At the PBEsol level, the band of the C-C stretch of C bonded to three C and Ru (mixed with the antisymmetric deformation of CH3 bonded to C; one mode per cell) at the reacting site after the step Ru(dmbd)(CO)3 → Ru(dmbd)(CO)2* + CO (dmbd = 2,3-dimethylbutadiene) on NH₂/NH-terminated β-Si₃N₄(0001) (6.0 NH₂ nm⁻², 6.0 NH nm⁻²) (A_cell = 1.5 nm²) (remark: the product may have lower forms) shows an average length of the stretching bonds of 1.423 angstrom.
According to RPBE//r²SCAN+rVV10, the ligand transfer F* + AlCl(CH3)2 → CH3* + AlFCl(CH3), which hands CH3 to a top Mg atom (originally bonded to 5 F) on MgF₂(110) (A = 1.58 nm² per surface cell) (remark: r2SCAN+rVV10 missed its lab check on barriers; a higher saddle may lie on the way; a lower path may exist; the barrier may be largely the molecule's release from another site; the saddle may be that of another motion) has an energy barrier from the adsorbed state of 1.88 eV, a transition-state energy vs. reactants at infinite separation of 1.01 eV and a barrier for the reverse step, starting from the adsorbed products of 0.42 eV.
At the HSE06 level, Al incorporated on the Y sublattice in C-type Y₂O₃ (charge +2, spin 1, on the Y site with 6 O at a mean 2.28 Å, about C2 symmetry, nucleus: Al with 4 O at 1.82 to 1.86 Å, part of the defect, 2.89 Å from the atom with the most spin) (remark: the isotropic part lacks core polarization) shows a smallest-magnitude principal value of the ²⁷Al hyperfine tensor of -4.21 MHz, an intermediate-magnitude principal component of A(²⁷Al) of -4.66 MHz and a largest-magnitude principal value of the ²⁷Al hyperfine tensor of -4.90 MHz.
At the PBEsol level, Mg-substituted perovskite CaTiO₃ (1 Mg on Ca sites per 8 formula units) (stress-free cell, Pm, pseudocubic setting with a ≤ b ≤ c) (remark: not checked against measurements; the perovskite cell's tilts and polarity may come from its cation order) shows an average M–X–M angle between connected octahedra of 151.4 degrees and a greatest deviation of any interaxial angle from 90° of 1.2 degrees.
According to r2SCAN, an O atom (bonded to 2 In, 1 Ga and 1 Zn; 2.52 Å from the defect) at an O vacancy holding two H (charge 0; as two H on metals; the missing O was bonded to 2 In and 1 Ga; nearest metals In at 1.8 Å, In at 2.1 Å, Ga at 2.9 Å, In at 3.2 Å and In at 3.5 Å) in amorphous 10:1:1 indium-gallium-zinc oxide (remark: not checked against measurements; a learned potential made the glass; with the core hole its sign may differ) has a ΔEB(O 1s, initial state) with respect to the pristine-film O average of 0.33 eV and an initial-state O 1s core-level binding energy shift relative to the same atom in the defect-free structure of -0.22 eV.
According to r²SCAN+rVV10, a shorted metal-ferroelectric-metal structure of Pca2_1 Hf₀.₅Zr₀.₅O₂(001) with Ti-terminated TiN(111) as top and bottom electrodes (8 cation planes thick, ordered alloy, rock-salt TiN strained to fit the film, single domain, polarization counted from cubic fluorite, with Sn in place of all the outermost cations at its top interface, polarized toward the top interface) (remark: not checked against measurements; an interface reacted; the reference film became distorted at an interface) has a change in conduction band offset at the top electrode relative to the stoichiometric interface of 1.37 eV.
At the B3LYP-D4/C-PCM level, transition state 2 in the aqueous-phase scission of the Si-Si bond of Si(SiH₃)(OH)₂-SiH₃, a cluster model of Si, by the OH⁻ anion (6 further explicit waters, etchant at 1 mol/L, associative path; at this point: Si-Si breaks) shows a Si–Si distance to the leaving group of 2.986 angstrom and an abs(ν_imag) of 109 1/cm.
At the LAK on r²SCAN geometries level, an O atom (bonded to 1 In, 1 Ga and 1 Zn at 1.85 to 2.17 Å) in amorphous 3:2:1 indium-gallium-zinc oxide (quenched sample no. 4, free of defects) (remark: such values missed their lab check; a learned potential made the glass) shows an electric quadrupole coupling constant C_Q of the O-17 nucleus of 5.23 MHz.